AlN (P63mc) with C on 6.25% of the Al sites (3.0×10²¹ cm⁻³), periodic array of neutral dopants, at the undoped r2SCAN lattice, site symmetry m, no spin-orbit coupling by LAK on r2SCAN geometries (remark: not checked against measurements) => C character at the bottom of the conduction band 6.6 %, exchange splitting of the conduction band minimum (minority minus majority spin) 0.167 eV
1.4×10²¹ cm⁻³ C-doped GaAlAs₂ (P-4m2 host, Al-site dopant fraction 12.5%), chemically ordered alloy, periodic neutral impurities, r2SCAN lattice of the undoped host, spin-orbit coupling neglected by r2SCAN (remark: not checked against measurements) => C character at the bottom of the conduction band 2.4 %, exchange splitting of the conduction band minimum (minority minus majority spin) 0.014 eV